Relaxed structures from a DFT study of interstitial F near the interface of amorphous HfO2 on amorphous InGaZn4O7

They can include metastable forms and reference structures, such as a clean host or a free molecule. Learned potentials proposed many of the starting structures, and made any amorphous part.

A periodic cell (FGa11Hf40In11O157Zn44, net moment 1 μB), relaxed in r2SCAN:
264
Lattice="11 0 0 0 11 0 0 0 26.5684" pbc="T T T"
O 4.386 8.597 0.129
O 10.964 7.11 0.564
O 2.941 6.463 0.651
In 1.531 2.506 0.806
O 6.768 8.952 0.924
O 9.723 9.489 0.9
Zn 0.16 10.787 1.036
Zn 7.346 7.095 1.121
O 6.178 5.534 1.321
Zn 5.907 1.784 1.428
O 1.316 4.459 1.438
Zn 2.855 8.356 1.446
O 1.857 9.953 1.493
O 5.187 10.966 1.533
In 7.989 10.499 1.587
O 10.889 1.58 1.997
Zn 4.429 6.014 1.964
Zn 3.335 0.04 2.138
Zn 10.176 7.927 2.187
O 7.82 1.438 2.295
O 2.654 1.853 2.45
Zn 5.541 9.13 2.522
O 5.434 3.218 2.607
Ga 9.324 2.355 2.748
O 8.923 4.121 2.666
Zn 6.949 4.356 2.691
O 8.433 7.248 2.786
O 4.234 7.792 2.87
Zn 1.477 5.159 3.188
O 3.458 5.407 3.598
O 0.131 6.497 3.648
O 7.056 9.95 3.584
Zn 1.002 1.828 3.69
In 3.748 3.206 3.732
O 10.268 9.164 3.921
O 3.999 10.568 4
In 9.061 5.704 4.118
Zn 5.794 0.232 4.378
O 1.726 3.515 4.42
O 9.974 1.869 4.494
Zn 8.221 8.688 4.459
O 7.113 4.871 4.619
Ga 3.62 7.031 4.603
O 2.197 8.348 4.57
Zn 10.15 10.936 4.718
Ga 0.414 7.944 4.77
O 5.028 2.047 5.035
O 1.285 0.298 5.083
Ga 2.747 10.025 5.16
Zn 6.376 3.348 5.449
O 8.29 7.194 5.671
O 5.059 7.375 5.703
Zn 1.061 4.682 5.897
O 10.063 4.956 5.859
Zn 9.574 3.059 6.083
Zn 6.542 6.137 6.082
O 8.907 10.387 6.106
O 2.394 6.092 6.237
O 6.018 10.833 6.379
Ga 1.192 1.347 6.636
O 0.104 7.93 6.579
O 7.781 2.412 6.716
Zn 5.371 8.973 6.747
Zn 4.685 1.289 6.77
O 5.365 4.497 6.849
Ga 7.697 0.494 6.936
O 0.47 2.992 6.913
O 3.298 9.49 6.88
In 9.478 6.57 7.327
O 2.86 1.131 7.403
Zn 3.728 5.299 7.442
Zn 10.207 9.562 7.375
Zn 2.008 7.674 7.536
O 0.106 0.303 7.707
O 7.637 5.53 7.955
In 6.603 3.651 8.388
O 6.357 8.348 8.353
O 5.251 2.018 8.494
Ga 2.671 10.458 8.466
O 7.713 0.27 8.749
Zn 0.65 3.885 8.704
O 10.692 5.568 8.737
O 2.616 4.149 8.838
O 3.513 6.916 8.806
O 9.411 8.395 8.765
O 1.464 9.09 8.839
Zn 3.324 2.361 9.19
Ga 0.242 0.93 9.444
Zn 4.65 8.367 9.469
Zn 5.752 0.551 9.634
In 6.736 6.466 9.587
O 4.204 10.257 9.589
O 2.043 0.77 9.833
O 10.702 2.607 9.823
In 7.721 9.351 9.818
O 5.346 4.897 9.984
In 10.955 8.951 10.322
Zn 8.287 1.361 10.421
O 7.393 3.13 10.378
In 3.29 5.523 10.388
O 10.106 10.891 10.399
Ga 10.282 5.915 10.471
O 8.428 6.125 10.865
O 6.075 7.994 10.871
O 4.078 2.093 11.012
O 0.543 7.11 11.074
O 6.922 10.996 11.1
Zn 5.592 3.344 11.305
O 8.953 8.882 11.535
In 3.314 10.989 11.527
Zn 8.398 4.281 11.65
O 10.406 4.555 11.733
Zn 10.784 2.635 11.787
O 1.562 9.797 11.943
O 2.289 4.597 12.009
O 3.7 6.924 12.041
Zn 2.043 7.955 12.192
O 9.088 1.622 12.291
Zn 9.427 10.648 12.276
Zn 2.76 2.671 12.389
Zn 8.243 7.379 12.518
O 4.718 9.758 12.547
Ga 5.15 7.966 12.595
Zn 6.367 10.793 12.944
O 1.03 1.835 12.999
O 5.179 3.984 13.085
Zn 0.591 5.433 13.054
O 3.706 0.957 13.448
Zn 3.57 5.16 13.44
O 6.519 7.03 13.437
O 8.151 4.121 13.574
Zn 1.065 10.885 13.726
O 6.542 1.609 13.783
O 9.518 6.671 13.835
O 1.337 7.117 13.8
Ga 8.263 2.284 13.855
O 10.191 10.045 13.954
Zn 6.408 5.069 14.069
Zn 10.658 8.152 14.271
O 7.157 9.622 14.324
O 2.97 3.261 14.364
O 10.945 4.263 14.621
Zn 4.086 10.288 14.612
Hf 4.812 2.272 14.664
O 4.534 8.299 14.733
O 2.212 9.753 14.9
Hf 1.182 2.727 15.009
O 9.3 1.549 15.185
O 3.554 5.883 15.184
Hf 9.271 5.266 15.281
Hf 2.538 7.675 15.414
Hf 8.713 10.339 15.429
Hf 6.505 7.884 15.534
O 7.275 5.947 15.633
O 0.97 0.897 15.663
O 5.206 3.831 15.934
O 4.742 0.732 16.02
O 0.486 8.321 16.067
O 8.559 8.398 16.128
O 8.198 3.784 16.218
O 7.492 0.515 16.536
F 1.66 6.12 16.598
O 1.969 3.355 16.812
Hf 1.336 10.268 16.874
Hf 3.387 4.89 16.984
O 5.351 6.575 17.035
O 5.918 9.122 17.046
O 10.129 10.236 16.971
O 9.812 5.986 17.072
Hf 8.721 2.103 17.177
O 2.906 8.73 17.161
Hf 6.591 4.73 17.36
Hf 10.199 7.912 17.561
Hf 5.806 0.095 17.661
O 1.977 0.681 18.13
O 10.251 3.424 18.084
Hf 4.472 7.945 18.217
O 10.168 0.977 18.261
O 7.243 2.873 18.311
O 4.826 4.254 18.383
Hf 1.005 2.338 18.494
O 3.145 6.282 18.585
O 0.55 9.196 18.642
O 7.69 5.829 18.739
O 8.816 8.593 18.941
O 7.449 0.251 19.003
O 4.662 9.92 18.97
O 5.113 1.516 19.215
Hf 9.562 5.086 19.19
O 0.173 6.636 19.206
O 2.245 3.82 19.313
Hf 9.27 10.556 19.57
O 5.625 7.441 19.865
Hf 4.182 3.291 20.033
Hf 1.81 5.676 20.139
Hf 7.176 1.999 20.292
Hf 7.652 7.649 20.297
O 8.611 3.636 20.382
O 0.571 1.994 20.474
Hf 1.118 8.892 20.489
Hf 4.37 0.018 20.58
O 2.405 10.398 20.669
O 8.959 1.141 20.779
O 10.883 4.646 20.798
O 2.648 7.57 20.856
O 8.935 6.355 20.967
O 10.806 10.357 21.028
O 3.342 1.743 21.136
O 5.891 3.448 21.081
O 3.553 4.962 21.267
O 8.303 9.512 21.26
O 6.165 0.541 21.455
Hf 9.974 2.748 21.565
Hf 4.691 7.348 21.708
Hf 1.583 0.859 21.862
O 4.737 9.437 21.868
O 10.947 7.908 22.03
O 6.72 7.951 22.184
O 1.378 5.822 22.367
Hf 10.177 5.877 22.5
O 7.853 2.525 22.67
O 5.752 5.866 22.674
Hf 6.617 10.005 22.69
O 1.647 3.051 22.857
Hf 9.945 9.843 22.886
O 10.815 1.122 22.979
Hf 6.511 4.04 22.972
O 1.44 9.679 22.991
O 10.268 3.905 23.243
Hf 2.858 4.504 23.157
O 3.62 7.361 23.415
Hf 1.575 7.639 23.414
O 8.268 5.462 23.484
O 8.302 10.868 23.54
O 4.598 3.426 23.611
O 2.507 0.856 23.731
O 8.874 8.236 23.778
Hf 7.112 7.068 24.119
O 5.72 0.594 24.252
Hf 0.431 2.467 24.518
O 10.983 6.722 24.49
O 6.102 8.902 24.51
Hf 7.74 1.469 24.642
O 2.463 5.653 24.82
O 10.728 9.735 24.822
Hf 4.076 1.824 24.858
Zn 9.079 4.146 24.933
O 7.134 3.535 24.977
Hf 1.826 10.4 24.98
O 9.502 2.084 25.177
O 5.608 6.109 25.28
O 2.121 8.394 25.256
O 2.353 2.928 25.458
Hf 3.909 7.136 25.478
O 10.938 4.125 25.747
Hf 9.866 8.095 25.658
O 3.647 0.007 25.817
O 8.2 7.004 25.928
O 0.84 0.891 26.032
Hf 5.556 10.161 26.077
O 7.28 0.369 26.317
Zn 5.883 4.38 26.28
O 5.039 2.607 26.417
Hf 1.087 5.646 26.38

A periodic cell (FGa11Hf40In11O157Zn44, net moment 1 μB), relaxed in r2SCAN:
264
Lattice="11 0 0 0 11 0 0 0 26.5684" pbc="T T T"
O 4.391 8.59 0.131
O 10.943 7.09 0.546
O 2.949 6.451 0.662
In 1.469 2.49 0.846
O 6.774 8.948 0.909
O 9.719 9.473 0.866
Zn 7.341 7.088 1.107
Zn 0.158 10.761 1.053
O 6.176 5.528 1.31
Zn 5.898 1.773 1.423
Zn 2.865 8.347 1.449
O 1.282 4.454 1.476
O 1.866 9.945 1.484
O 5.167 10.958 1.512
In 7.991 10.493 1.574
O 10.86 1.55 2.023
Zn 4.431 6.001 1.972
Zn 3.327 0.042 2.157
Zn 10.174 7.909 2.175
O 7.802 1.426 2.299
O 2.626 1.842 2.478
Zn 5.54 9.128 2.501
O 5.399 3.223 2.573
O 8.902 4.109 2.672
Zn 6.926 4.346 2.693
Ga 9.301 2.344 2.771
O 8.429 7.241 2.775
O 4.241 7.788 2.875
Zn 1.475 5.165 3.217
O 3.457 5.408 3.613
O 0.124 6.508 3.644
O 7.053 9.944 3.571
Zn 0.987 1.831 3.719
In 3.74 3.2 3.739
O 10.262 9.171 3.904
O 4 10.575 4.01
In 9.051 5.698 4.114
Zn 5.802 0.228 4.379
O 1.724 3.518 4.441
Zn 8.216 8.677 4.438
O 9.965 1.871 4.512
O 7.096 4.872 4.616
Ga 3.625 7.037 4.609
O 2.199 8.351 4.578
Zn 10.146 10.933 4.725
Ga 0.41 7.957 4.764
O 5.04 2.054 5.03
O 1.278 0.292 5.101
Ga 2.751 10.029 5.174
Zn 6.377 3.355 5.476
O 8.284 7.193 5.66
O 5.062 7.38 5.71
Zn 1.061 4.688 5.919
O 10.061 4.959 5.852
Zn 9.575 3.066 6.102
Zn 6.537 6.137 6.089
O 8.911 10.393 6.117
O 2.395 6.096 6.262
O 6.028 10.842 6.379
O 0.099 7.942 6.572
Ga 1.19 1.351 6.65
O 7.783 2.421 6.731
Zn 5.384 8.982 6.745
Zn 4.689 1.294 6.766
Ga 7.704 0.502 6.947
O 0.471 3 6.927
O 5.359 4.503 6.872
O 3.319 9.498 6.887
In 9.477 6.58 7.316
O 2.865 1.136 7.4
Zn 10.218 9.574 7.384
Zn 3.724 5.305 7.48
Zn 2.003 7.67 7.549
O 0.104 0.317 7.724
O 7.64 5.533 7.953
In 6.597 3.658 8.412
O 6.366 8.354 8.354
O 5.252 2.018 8.493
Ga 2.688 10.469 8.47
Zn 0.653 3.885 8.725
O 10.708 5.579 8.707
O 7.719 0.279 8.762
O 3.508 6.913 8.843
O 9.417 8.398 8.766
O 1.471 9.105 8.825
O 2.62 4.156 8.877
Zn 3.342 2.371 9.202
Ga 0.257 0.939 9.465
Zn 4.652 8.371 9.456
Zn 5.765 0.563 9.641
In 6.748 6.473 9.586
O 4.216 10.264 9.603
O 2.066 0.785 9.835
O 10.704 2.61 9.839
In 7.733 9.356 9.824
O 5.357 4.911 10.012
In 10.971 8.958 10.318
Zn 8.297 1.377 10.435
O 7.39 3.138 10.394
In 3.293 5.52 10.443
Ga 10.307 5.936 10.441
O 10.118 10.885 10.4
O 8.449 6.146 10.852
O 6.077 8.002 10.863
O 4.112 2.121 11.025
O 0.576 7.12 11.042
O 6.928 0 11.11
Zn 5.607 3.392 11.368
In 3.329 0.007 11.535
O 8.96 8.875 11.542
Zn 8.437 4.295 11.631
O 10.432 4.578 11.688
Zn 10.809 2.663 11.82
O 1.589 9.799 11.916
O 2.286 4.617 12.077
O 3.726 6.898 12.095
Zn 2.081 7.958 12.163
O 9.118 1.625 12.293
Zn 9.427 10.65 12.265
Zn 2.789 2.703 12.385
Zn 8.305 7.351 12.536
Ga 5.182 7.956 12.567
O 4.707 9.735 12.587
O 1.1 1.766 12.932
Zn 6.347 10.826 12.945
Zn 0.504 5.47 13.115
O 5.165 4.054 13.157
O 3.782 0.961 13.441
O 6.55 7.057 13.449
O 8.151 4.144 13.539
Zn 3.514 5.168 13.581
Zn 1.058 10.837 13.675
O 6.57 1.649 13.771
Ga 8.307 2.333 13.849
O 9.584 6.612 13.842
O 1.353 7.195 13.769
O 10.183 10.021 13.94
Zn 6.508 5.095 14.051
Zn 10.659 8.142 14.319
O 7.098 9.631 14.324
O 2.976 3.236 14.389
O 10.732 3.937 14.376
Zn 4.106 10.272 14.617
Hf 4.835 2.268 14.66
O 4.479 8.221 14.785
Hf 1.148 2.67 14.937
O 2.22 9.779 14.896
O 9.267 1.508 15.18
Hf 9.46 5.267 15.393
O 3.199 5.826 15.397
Hf 2.505 7.74 15.422
Hf 8.665 10.391 15.365
Hf 6.523 7.851 15.535
O 0.922 0.861 15.607
O 7.365 5.94 15.64
F 0.42 5.804 15.782
O 4.732 0.733 16.022
O 5.165 3.819 16.003
O 0.512 8.328 16.141
O 8.569 8.399 16.073
O 8.266 3.791 16.236
O 7.44 0.538 16.503
O 1.829 3.337 16.777
Hf 1.272 10.31 16.873
O 10.05 10.265 16.893
O 5.422 6.583 17.016
O 5.891 9.119 17.017
Hf 3.394 4.668 17.054
Hf 8.697 2.085 17.191
O 2.838 8.768 17.21
Hf 6.62 4.759 17.368
O 9.585 6.052 17.367
Hf 10.097 7.985 17.554
Hf 5.805 0.096 17.656
O 1.974 0.71 18.093
O 10.216 3.434 18.139
O 10.183 0.988 18.228
Hf 4.456 7.943 18.16
O 7.256 2.902 18.336
O 2.972 6.227 18.286
Hf 0.971 2.342 18.493
O 4.868 4.262 18.454
O 0.297 9.4 18.682
O 7.536 5.795 18.913
O 8.683 8.614 18.901
O 4.683 9.892 18.948
O 7.499 0.285 18.961
O 5.099 1.493 19.203
O 2.305 3.802 19.22
Hf 9.464 5.072 19.262
O 0.325 6.898 19.329
Hf 9.325 10.533 19.558
O 5.563 7.44 19.824
Hf 4.191 3.24 20.062
Hf 1.832 5.679 20.075
Hf 7.193 1.968 20.306
Hf 7.599 7.612 20.271
O 8.594 3.633 20.449
Hf 1.064 8.764 20.398
O 0.626 1.982 20.488
O 2.738 7.554 20.643
O 2.385 10.31 20.571
Hf 4.342 10.963 20.554
O 10.929 4.663 20.726
O 9.002 1.132 20.759
O 8.996 6.405 20.943
O 5.884 3.399 21.101
O 10.857 10.332 21.06
O 3.327 1.67 21.164
O 3.567 4.996 21.184
O 8.341 9.503 21.259
O 6.166 0.49 21.408
Hf 10.024 2.72 21.561
Hf 4.662 7.357 21.673
Hf 1.575 0.718 21.832
O 4.694 9.432 21.889
O 6.695 7.959 22.144
O 10.949 7.965 22.071
O 1.393 5.913 22.316
Hf 10.21 5.88 22.49
O 5.737 5.857 22.632
O 7.829 2.478 22.667
Hf 6.584 10.011 22.7
Hf 9.877 9.828 22.842
O 10.824 1.151 22.928
O 1.721 3.223 22.938
Hf 6.538 4.037 22.965
O 1.63 9.698 23.006
Hf 2.943 4.65 23.132
O 10.292 3.918 23.202
O 8.264 5.455 23.434
O 3.562 7.265 23.375
Hf 1.534 7.687 23.466
O 8.275 10.851 23.549
O 4.616 3.457 23.623
O 2.35 0.973 23.781
O 8.833 8.223 23.766
Hf 7.095 7.048 24.087
O 5.717 0.569 24.221
Hf 0.531 2.446 24.487
O 10.951 6.693 24.478
O 6.056 8.866 24.495
Hf 7.751 1.476 24.641
O 10.767 9.65 24.734
Hf 4.058 1.86 24.848
Zn 9.129 4.111 24.901
O 2.451 5.644 24.857
O 7.176 3.549 24.968
Hf 1.834 10.406 25.003
O 9.539 2.066 25.102
O 5.589 6.086 25.249
O 2.134 8.385 25.291
Hf 3.901 7.13 25.479
O 2.389 2.889 25.581
Hf 9.84 8.073 25.641
O 10.975 4.082 25.738
O 3.658 -0.001 25.757
O 8.176 6.979 25.903
O 0.81 0.857 26.049
Hf 5.556 10.157 26.055
O 7.28 0.36 26.307
Zn 5.905 4.375 26.265
O 5.102 2.579 26.374
Hf 1.086 5.617 26.405

A periodic cell (FGa11Hf40In11O157Zn44, charge -1), relaxed in r2SCAN:
264
Lattice="11 0 0 0 11 0 0 0 26.5684" pbc="T T T"
O 4.37 8.584 0.123
O 10.938 7.097 0.553
O 2.929 6.454 0.654
In 1.476 2.493 0.84
O 6.752 8.947 0.923
O 9.705 9.476 0.886
Zn 7.331 7.091 1.117
Zn 0.143 10.767 1.055
O 6.165 5.531 1.325
Zn 5.895 1.767 1.428
Zn 2.849 8.347 1.448
O 1.271 4.456 1.465
O 1.842 9.939 1.505
O 5.155 10.954 1.526
In 7.976 10.489 1.589
O 10.861 1.56 2.024
Zn 4.418 6.016 1.966
Zn 3.313 0.036 2.156
Zn 10.168 7.918 2.181
O 7.805 1.424 2.311
O 2.63 1.845 2.47
Zn 5.524 9.127 2.521
O 5.419 3.208 2.597
O 8.902 4.114 2.674
Zn 6.926 4.353 2.701
Ga 9.301 2.349 2.772
O 8.423 7.246 2.779
O 4.22 7.79 2.878
Zn 1.474 5.168 3.204
O 3.455 5.401 3.595
O 0.124 6.513 3.649
O 7.037 9.947 3.583
Zn 0.987 1.832 3.713
In 3.743 3.199 3.737
O 10.255 9.175 3.915
O 3.984 10.587 4.016
In 9.049 5.707 4.115
Zn 5.784 0.221 4.404
O 1.722 3.517 4.428
O 9.963 1.879 4.514
Zn 8.212 8.698 4.458
O 7.097 4.884 4.622
Ga 3.599 7.023 4.623
O 2.191 8.367 4.567
Zn 10.145 10.942 4.729
Ga 0.41 7.963 4.77
O 5.038 2.059 5.041
O 1.265 0.298 5.096
Ga 2.739 10.036 5.181
Zn 6.381 3.36 5.478
O 8.29 7.206 5.661
O 5.05 7.383 5.706
Zn 1.058 4.694 5.899
O 10.058 4.964 5.851
Zn 9.572 3.069 6.108
Zn 6.535 6.154 6.09
O 8.897 10.396 6.109
O 2.395 6.106 6.193
O 6.003 10.831 6.397
Ga 1.194 1.358 6.647
O 0.114 7.965 6.584
O 7.779 2.421 6.727
Zn 4.698 1.312 6.784
Zn 5.318 8.957 6.825
Ga 7.684 0.499 6.945
O 0.48 3.011 6.921
O 5.359 4.505 6.867
O 3.276 9.491 6.899
In 9.481 6.596 7.313
O 2.87 1.129 7.374
Zn 3.734 5.354 7.437
Zn 10.207 9.596 7.386
Zn 2.021 7.715 7.549
O 0.093 0.338 7.721
O 7.638 5.562 7.944
In 6.591 3.692 8.422
O 6.287 8.367 8.416
O 5.245 2.042 8.515
Ga 2.693 10.491 8.496
Zn 0.678 3.907 8.713
O 10.736 5.604 8.685
O 3.517 6.928 8.729
O 7.7 0.284 8.756
O 9.4 8.42 8.758
O 2.631 4.196 8.877
O 1.47 9.135 8.877
Zn 3.344 2.413 9.206
Ga 0.259 0.981 9.459
Zn 5.791 0.564 9.633
In 6.771 6.542 9.582
O 4.219 10.292 9.629
Zn 4.602 8.355 9.682
O 2.074 0.856 9.804
O 10.703 2.656 9.832
In 7.738 9.399 9.864
O 5.396 4.97 10.032
In 10.929 8.997 10.322
O 7.396 3.154 10.377
In 3.341 5.6 10.395
Ga 10.322 5.959 10.412
O 10.095 10.95 10.385
Zn 8.322 1.4 10.465
O 8.489 6.161 10.815
O 6.311 8.098 10.94
O 4.079 2.213 11.049
O 0.582 7.148 11.049
O 6.957 0.07 11.132
Zn 5.624 3.421 11.38
In 3.37 0.121 11.547
O 3.831 7.411 11.513
O 9.043 8.913 11.538
Zn 8.464 4.32 11.583
O 10.507 4.628 11.708
Zn 10.791 2.695 11.821
O 1.583 10 11.923
Zn 2.159 8.189 12.019
O 2.444 4.816 12.128
O 9.14 1.652 12.325
Zn 9.48 10.692 12.305
Zn 2.792 2.796 12.439
Zn 8.327 7.394 12.516
Ga 5.245 8.102 12.596
O 4.8 9.9 12.596
Zn 0.686 5.73 12.866
O 1.099 1.908 12.966
Zn 6.472 10.926 13.014
O 5.109 4.045 13.169
O 8.058 4.205 13.434
O 6.57 7.056 13.412
O 3.761 1.041 13.468
O 1.56 7.357 13.624
Zn 1.061 10.96 13.724
O 6.631 1.732 13.847
Zn 3.48 5.051 13.811
O 9.654 6.628 13.789
Ga 8.46 2.411 13.947
O 10.258 9.976 13.917
Zn 6.448 5.136 13.955
Zn 10.791 8.123 14.28
O 7.186 9.586 14.293
O 2.936 3.255 14.447
O 10.16 3.388 14.523
O 4.544 8.223 14.589
Zn 4.13 10.335 14.59
Hf 4.856 2.276 14.683
F 0.689 5.117 14.853
O 2.23 9.86 14.925
Hf 1.035 2.796 14.993
O 9.118 1.264 15.247
Hf 9.348 5.146 15.204
Hf 2.618 7.783 15.342
Hf 8.756 10.249 15.431
O 3.202 5.862 15.522
Hf 6.566 7.81 15.532
O 0.918 0.972 15.645
O 7.33 5.862 15.574
O 4.809 0.713 16.021
O 5.078 3.811 16.049
O 0.675 7.887 16.071
O 8.115 3.682 16.165
O 8.474 8.258 16.16
O 7.566 0.269 16.75
O 10.297 9.914 16.675
O 1.774 3.374 16.843
Hf 1.323 10.278 16.855
O 9.813 5.918 17.026
O 5.447 6.557 17.01
O 5.832 9.079 16.985
O 2.946 8.762 17.131
Hf 8.714 2.017 17.183
Hf 3.365 4.646 17.153
Hf 6.614 4.689 17.325
Hf 10.19 7.9 17.457
Hf 5.812 0.03 17.691
O 10.193 3.441 18.041
O 1.938 0.684 18.098
Hf 4.479 7.902 18.161
O 10.11 0.962 18.322
O 7.221 2.776 18.315
O 2.988 6.227 18.389
Hf 0.875 2.279 18.497
O 4.881 4.251 18.501
O 0.554 9.184 18.593
O 7.695 5.793 18.72
O 8.846 8.596 18.947
O 4.689 9.84 19
Hf 9.567 5.072 19.135
O 7.363 0.18 19.167
O 5.054 1.475 19.234
O 2.283 3.779 19.245
O 0.17 6.626 19.182
Hf 9.252 10.582 19.581
O 5.611 7.378 19.831
Hf 4.168 3.225 20.086
Hf 1.783 5.64 20.099
Hf 7.17 1.968 20.325
Hf 7.654 7.632 20.267
O 8.613 3.601 20.377
Hf 1.097 8.843 20.422
O 0.587 1.987 20.508
O 2.386 10.352 20.622
Hf 4.355 10.967 20.587
O 2.665 7.534 20.713
O 10.9 4.629 20.761
O 8.934 1.1 20.876
O 8.933 6.345 20.952
O 10.819 10.336 21.019
O 5.871 3.401 21.126
O 3.325 1.679 21.204
O 3.536 4.968 21.224
O 8.308 9.478 21.306
O 6.114 0.525 21.512
Hf 9.966 2.727 21.567
Hf 4.673 7.32 21.67
Hf 1.563 0.779 21.86
O 4.707 9.394 21.882
O 10.93 7.927 22.033
O 6.695 7.92 22.154
O 1.361 5.86 22.338
Hf 10.173 5.862 22.475
O 7.832 2.516 22.702
O 5.715 5.843 22.671
Hf 6.599 9.975 22.694
Hf 9.89 9.838 22.849
O 1.671 3.137 22.912
O 10.807 1.113 22.972
Hf 6.498 4.028 22.996
O 1.515 9.69 22.992
Hf 2.883 4.58 23.144
O 10.263 3.904 23.224
O 3.56 7.282 23.373
Hf 1.527 7.66 23.428
O 8.245 5.445 23.471
O 4.578 3.435 23.64
O 8.268 10.846 23.567
O 2.39 0.923 23.784
O 8.831 8.223 23.774
Hf 7.086 7.046 24.101
O 5.693 0.587 24.287
Hf 0.467 2.446 24.508
O 10.95 6.703 24.481
O 6.061 8.877 24.502
Hf 7.729 1.465 24.652
O 2.437 5.637 24.845
O 10.727 9.682 24.774
Hf 4.042 1.836 24.874
Zn 9.084 4.12 24.915
O 7.13 3.533 25.002
Hf 1.799 10.396 24.995
O 9.504 2.07 25.149
O 5.578 6.093 25.272
O 2.112 8.383 25.261
O 2.342 2.904 25.546
Hf 3.882 7.128 25.466
Hf 9.834 8.075 25.642
O 10.934 4.1 25.745
O 3.622 10.991 25.8
O 8.169 6.985 25.919
O 0.799 0.862 26.055
Hf 5.535 10.157 26.07
O 7.261 0.367 26.334
Zn 5.868 4.374 26.289
O 5.031 2.598 26.421
Hf 1.067 5.623 26.394
